Calculated properties

α-cristobalite SiO2(101) surface with 4.9 single silanol groups per nm², band of the antisymmetric Mo-Cl stretch of Cl bonded to Mo (one mode per cell) at the reacting site before the step O-MoCl4* + H2S → O-MoCl3(SH)* + HCl (earlier: MoCl5 binds at O-H and loses Cl as HCl), cell area 1.6 nm²; DFT (PBEsol); mean length of the stretching bonds: 2.236 Å